{"compound": "O vacancy near the amorphous SiO2/β-Ga2O3(-201) interface", "system": "3.7 Å into the β-Ga2O3 from interface 1, at a site bonded to 3 Ga, Fermi level at the VBM of β-Ga2O3, against O2 molecules", "method": "HISS", "remark": "one site in one model; not converged with the cell's size; not checked against measurements", "formation energy (charge +1) [eV]": 1.67}
{"compound": "cyclo-CCCHCHCHCH adsorbed on Ir(100)", "method": "optB88-vdW//rev-vdW-DF2", "remark": "the same calculation in rev-vdW-DF2 missed its lab check", "formation energy (against CH4(g) and H2(g)) [eV]": 4.97}
{"compound": "interstitial Cl in amorphous InGaZnO4", "system": "at a site where it rests at charge -1 as a chloride ion, with Cl bonded to Ga at 2.47 Å, In at 2.67 Å, Zn at 2.76 Å, In at 2.97 Å, Fermi level at the conduction band minimum, against ½Cl2", "method": "HSE06", "remark": "a learned potential made the glass; not checked against measurements; one site in one model", "formation energy (charge -1) [eV]": -0.83}
{"compound": "cyclo-C(O)CHCH2CHCHCHCHCH adsorbed on Rh(100)", "method": "rev-vdW-DF2", "remark": "this method missed its lab check", "formation energy (against H2O(g), CH4(g) and H2(g)) [eV]": 6.32}
{"compound": "CNH2 on η2-CuAl(001) with mixed Al/Cu termination (cell axes ordered b < c < a)", "method": "RPBE//rev-vdW-DF2", "remark": "the same calculation in rev-vdW-DF2 missed its lab check", "formation energy (against CH4(g), NH3(g) and H2(g)) [eV]": 2.77}